Calculated properties

MnO2 (P42nm), Fe substituting for Mn, 1 in 12; GGA-PBE; total spin moment per cell: 1 Bohr magnetons; maximum site-projected spin moment: 2.545 Bohr magnetons
SnPbSi4C3Ge3 (Cm); GGA-PBE (remark: doubtful: it includes the strain energy of another functional's geometry); formation energy per atom: 0.56 eV atom⁻¹
PbSiGe2 (Pmn21), (010) surface plane, t_film = 8.5 Å; GGA-PBE; average DOS within approximately ±0.2 eV of the Fermi level: 0.291 states/eV per atom
tetragonal MoSi2, (001) surface plane, t_film = 15.6 Å; GGA-PBE; average DOS within approximately ±0.2 eV of the Fermi level: 0.245 states/eV per atom
Bi2InSbTe6 (Pm); PBE+D3(BJ); formation energy per atom: -0.20 eV atom⁻¹
tetragonal SnO, atomically thin sheet, 5-layer-thick film; PBE+D3(BJ); mean distance to the closest neighbouring atom: 2.242 Å; thickness excluding van der Waals radii: 21.45 Å; average spacing between neighboring layers: 4.778 Å
baddeleyite-type NbNO (P21/c), (001) surface plane, t_film = 5.1 Å; DFT-LDA (remark: doubtful: it includes the strain energy of another functional's geometry); E_surf: 1.87 J/m^2
Bi2Se (P-3m1); GGA-PBEsol; cell length a: 4.167 Å; length of lattice vector c: 23.98 Å; ρ: 9.154 g/cm^3; mean distance to the closest neighbouring atom: 3.009 Å; minimum interatomic distance: 2.931 Å
LaYTe6 (Amm2); DFT-LDA (remark: doubtful: it includes the strain energy of another functional's geometry); formation energy per atom: -1.03 eV atom⁻¹
NbAs (I41md), (110) surface plane, t_film = 7.3 Å; DFT-LDA (remark: doubtful: it includes the strain energy of another functional's geometry); E_surf: 2.27 J/m^2
Ta2AsP (Imm2), (010) surface plane, t_film = 5.1 Å; GGA-PBEsol; E_surf: 2.90 J/m^2
HfSi2N4 (Pm), neutral Va_N center (site 2 of 8), calculated in a cell of 28 atoms; DFT-LDA (remark: doubtful); total spin moment per cell: 0.119 Bohr magnetons; maximum site-projected spin moment: 0.022 Bohr magnetons